First-principles data

r2SCAN+rVV10 run on ordered Hg₀.₈Zn₀.₂Te [R3m] finished: ε″ (interband, 3 eV) = 7.9, ε″ (interband, 5 eV) = 8.3
r²SCAN run on La₂Ni₂Al [C2/c] finished: ε″ (interband, 0.5 eV) = 79, ε″ (interband, 0.75 eV) = 53, ε″ (interband, 1 eV) = 47, ε″ (interband, 1.25 eV) = 38, ε″ (interband, 1.5 eV) = 31, ε″ (interband, 2 eV) = 21
r²SCAN run on YNi3As2 [P-3m1] finished: ε″ (interband, 3 eV) = 10, ε″ (interband, 5 eV) = 8.3
r²SCAN run on Ca₄MgAg [P4/mmm] finished: ε″ (interband, 0.5 eV) = 57, ε″ (interband, 0.75 eV) = 22, ε″ (interband, 1 eV) = 17, ε″ (interband, 1.25 eV) = 15, ε″ (interband, 1.5 eV) = 9.1, ε″ (interband, 2 eV) = 3.5
r²SCAN run on LaMnNi₄ [Cmmm] finished: ε″ (interband, 3 eV) = 14, ε″ (interband, 5 eV) = 7.5
r²SCAN run on NbPtCu₄ [F-43m] finished: ε″ (interband, 0.5 eV) = 17, ε″ (interband, 0.75 eV) = 42, ε″ (interband, 1 eV) = 55, ε″ (interband, 1.25 eV) = 35, ε″ (interband, 1.5 eV) = 37, ε″ (interband, 2 eV) = 23
r²SCAN run on Ag₇Ge [Fm-3m] finished: ε″ (interband, 3 eV) = 3.0, ε″ (interband, 5 eV) = 4.1
r²SCAN run on YPb₂ [Cmcm] finished: ε″ (interband, 3 eV) = 13, ε″ (interband, 5 eV) = 6.4
r²SCAN run on YMg4Pd2 [P42/mnm] finished: ε″ (interband, 3 eV) = 6.8, ε″ (interband, 5 eV) = 4.0
r²SCAN run on La₅Al₂Ge₂ [Cmce] finished: ε″ (interband, 3 eV) = 11, ε″ (interband, 5 eV) = 8.0
r2SCAN+rVV10 run on PbSnSe₂ [P4/mmm] finished: ε″ (interband, 0.5 eV) = 8.2, ε″ (interband, 0.75 eV) = 7.2, ε″ (interband, 1 eV) = 8.9, ε″ (interband, 1.25 eV) = 13, ε″ (interband, 1.5 eV) = 17, ε″ (interband, 2 eV) = 25
r²SCAN run on Ca2Au4Al5 [Fmmm] finished: ε″ (interband, 0.5 eV) = 84, ε″ (interband, 0.75 eV) = 42, ε″ (interband, 1 eV) = 37, ε″ (interband, 1.25 eV) = 30, ε″ (interband, 1.5 eV) = 26, ε″ (interband, 2 eV) = 22
r²SCAN run on ordered Ba₀.₅Sr₀.₅B₆ [Fm-3m] finished: ε″ (interband, 0.5 eV) = 0.00, ε″ (interband, 0.75 eV) = 0.01, ε″ (interband, 1 eV) = 0.02, ε″ (interband, 1.25 eV) = 0.03, ε″ (interband, 1.5 eV) = 0.06, ε″ (interband, 2 eV) = 1.0
r²SCAN run on Li₃Cu₄F₁₂ [Im-3] finished: ε″ (interband, 3 eV) = 0.34, ε″ (interband, 5 eV) = 0.65
r²SCAN run on V2RhAu [P4/mmm] finished: ε″ (interband, 0.5 eV) = 63, ε″ (interband, 0.75 eV) = 47, ε″ (interband, 1 eV) = 44, ε″ (interband, 1.25 eV) = 39, ε″ (interband, 1.5 eV) = 33, ε″ (interband, 2 eV) = 29
r²SCAN run on AgHf2S4 [Fd-3m] finished: ε″ (interband, 3 eV) = 7.4, ε″ (interband, 5 eV) = 4.7
r²SCAN run on YNi2Al [R-3m] finished: ε″ (interband, 3 eV) = 8.2, ε″ (interband, 5 eV) = 6.3
r²SCAN run on Ca₈Au₂N₃ [C2/m] finished: ε″ (interband, 0.5 eV) = 30, ε″ (interband, 0.75 eV) = 28, ε″ (interband, 1 eV) = 14, ε″ (interband, 1.25 eV) = 5.9, ε″ (interband, 1.5 eV) = 3.2, ε″ (interband, 2 eV) = 2.8
r²SCAN run on Ba₂NiPd₃Sn₄ [P-4m2] finished: ε″ (interband, 0.5 eV) = 54, ε″ (interband, 0.75 eV) = 52, ε″ (interband, 1 eV) = 30, ε″ (interband, 1.25 eV) = 26, ε″ (interband, 1.5 eV) = 18, ε″ (interband, 2 eV) = 11
r²SCAN run on Ta₄Nb₅Pt₂ [C2/m] finished: ε″ (interband, 0.5 eV) = 140, ε″ (interband, 0.75 eV) = 94, ε″ (interband, 1 eV) = 70, ε″ (interband, 1.25 eV) = 51, ε″ (interband, 1.5 eV) = 40, ε″ (interband, 2 eV) = 28
r²SCAN run on Sc4InC2Bi [P-6m2] finished: ε″ (interband, 3 eV) = 9.0, ε″ (interband, 5 eV) = 8.1
r²SCAN run on Y₂Mg₃Al₂ [Cmmm] finished: ε″ (interband, 0.5 eV) = 53, ε″ (interband, 0.75 eV) = 49, ε″ (interband, 1 eV) = 55, ε″ (interband, 1.25 eV) = 48, ε″ (interband, 1.5 eV) = 35, ε″ (interband, 2 eV) = 17
r²SCAN run on K3ScZr2S6 [C2/m] finished: ε″ (interband, 3 eV) = 6.3, ε″ (interband, 5 eV) = 3.0
r2SCAN+rVV10 run on BaP₅ [P2₁/m] finished: ε″ (interband, 3 eV) = 6.0, ε″ (interband, 5 eV) = 10
r²SCAN run on BaAg4Au8 [I4/mmm] finished: ε″ (interband, 0.5 eV) = 89, ε″ (interband, 0.75 eV) = 74, ε″ (interband, 1 eV) = 47, ε″ (interband, 1.25 eV) = 28, ε″ (interband, 1.5 eV) = 20, ε″ (interband, 2 eV) = 11
r²SCAN run on FeRhIr₄ [Pmmm] finished: ε″ (interband, 3 eV) = 19, ε″ (interband, 5 eV) = 6.8
r2SCAN+rVV10 run on La₆Sn₂NF [Fm-3m] finished: ε″ (interband, 3 eV) = 12, ε″ (interband, 5 eV) = 6.4
r²SCAN run on Sc₃Mg₂Rh [Cmmm] finished: ε″ (interband, 0.5 eV) = 78, ε″ (interband, 0.75 eV) = 45, ε″ (interband, 1 eV) = 31, ε″ (interband, 1.25 eV) = 27, ε″ (interband, 1.5 eV) = 23, ε″ (interband, 2 eV) = 15
r²SCAN run on Zr₄AuGeC₂ [P-6m2] finished: ε″ (interband, 3 eV) = 12, ε″ (interband, 5 eV) = 7.8
r²SCAN run on TiMoP₂ [P-3m1] finished: ε″ (interband, 0.5 eV) = 53, ε″ (interband, 0.75 eV) = 35, ε″ (interband, 1 eV) = 35, ε″ (interband, 1.25 eV) = 33, ε″ (interband, 1.5 eV) = 35, ε″ (interband, 2 eV) = 22
r2SCAN+rVV10 run on LaAuBi [R-3m] finished: ε″ (interband, 3 eV) = 14, ε″ (interband, 5 eV) = 9.6
r²SCAN run on SrPtAl₂Ge [I4mm] finished: ε″ (interband, 0.5 eV) = 17, ε″ (interband, 0.75 eV) = 15, ε″ (interband, 1 eV) = 12, ε″ (interband, 1.25 eV) = 14, ε″ (interband, 1.5 eV) = 14, ε″ (interband, 2 eV) = 20